DFT results

We ran transition-state theory on PBEsol on the Bi monomer at an A step (square microfacet) on Pd(111) (remark: the same calculation in r2SCAN+rVV10 missed its lab check on barriers) and found that its rate constant k(25 °C) per path for terrace hops is 3.5e+10 s⁻¹.
We ran transition-state theory on r2SCAN+rVV10 on a single Fe adatom at an A step (with a square microfacet) of Cu(111) (remark: this method missed its lab check on barriers; only a scale, as the barrier is under 3 kT) and found that its rate constant k(25 °C) per path for terrace hops is 1.4e+11 s⁻¹, its rate constant k(100 °C) per path for terrace hops is 2.5e+11 s⁻¹, its rate constant k(250 °C) per path for terrace hops is 4.6e+11 s⁻¹ and its rate constant k(400 °C) per path for terrace hops is 6.5e+11 s⁻¹.
We ran transition-state theory on RPBE with PBEsol's prefactor on a single Ru adatom at a B step (with a triangular microfacet) of Hf(0001) (remark: the same calculation in r2SCAN+rVV10 missed its lab check on barriers; the adatom is metastable, as it's lower once it enters or rearranges the surface) and found that its rate constant k(25 °C) per path for terrace hops is 5.5e+08 s⁻¹, its rate constant k(100 °C) per path for terrace hops is 3.1e+09 s⁻¹, its rate constant k(250 °C) per path for terrace hops is 2.3e+10 s⁻¹ and its rate constant k(400 °C) per path for terrace hops is 6.9e+10 s⁻¹.
When a single aluminum adatom at a close-packed step of V(110) is calculated with transition-state theory on PBEsol (remark: the same calculation in r2SCAN+rVV10 missed its lab check on barriers), the rate constant k(25 °C) per path for terrace hops is 5.9e+10 s⁻¹ and the rate constant k(100 °C) per path for terrace hops is 1.3e+11 s⁻¹.
We ran transition-state theory on r2SCAN+rVV10 with RPBE's prefactor on a single Zn adatom at an A step (with a square microfacet) of Co(0001) (remark: this method missed its lab check on barriers; only a scale, as the barrier is under 3 kT) and found that its rate constant k(25 °C) per path for terrace hops is 3.5e+11 s⁻¹, its rate constant k(100 °C) per path for terrace hops is 4.4e+11 s⁻¹, its rate constant k(250 °C) per path for terrace hops is 5.7e+11 s⁻¹ and its rate constant k(400 °C) per path for terrace hops is 6.6e+11 s⁻¹.
We ran transition-state theory on r2SCAN+rVV10 on the Cu monomer at an A step (square microfacet) on Au(111) (remark: this method missed its lab check on barriers) and found that its rate constant k(25 °C) per path for terrace hops is 4.1e+10 s⁻¹ and its rate constant k(100 °C) per path for terrace hops is 9.3e+10 s⁻¹.
When the Au monomer at an A step (square microfacet) on Mg(0001) is calculated with transition-state theory on RPBE with r2SCAN+rVV10's prefactor (remark: the same calculation in r2SCAN+rVV10 missed its lab check on barriers; the adatom is metastable, as it's lower once it enters or rearranges the surface; only a scale, as the barrier is under 3 kT), the rate constant k(25 °C) per path for terrace hops is 1e+11 s⁻¹, the rate constant k(100 °C) per path for terrace hops is 1.5e+11 s⁻¹, the rate constant k(250 °C) per path for terrace hops is 2.5e+11 s⁻¹ and the rate constant k(400 °C) per path for terrace hops is 3.3e+11 s⁻¹.
We ran transition-state theory on r2SCAN+rVV10 on a single Al adatom at a B step (with a triangular microfacet), with Cu in every second site of its edge, of Al(111) (remark: this method missed its lab check on barriers; the added element's arrangement is assumed) and found that its rate constant k(25 °C) per path for terrace hops is 7.1e+09 s⁻¹, its rate constant k(100 °C) per path for terrace hops is 2.4e+10 s⁻¹ and its rate constant k(250 °C) per path for terrace hops is 9.7e+10 s⁻¹.